Simulation summary

PET-OMAD-S (machine-learned potential) gives SrMg2SbBi [P3m1, #156] (remark: without LO-TO splitting) a highest zone-center phonon of 227 cm-1. r2SCAN+SOC gives the V-Ru-Zn compound VRu2Zn [P4/mmm, #123] (at 4 GPa) a volume of 13.1 Å³/atom.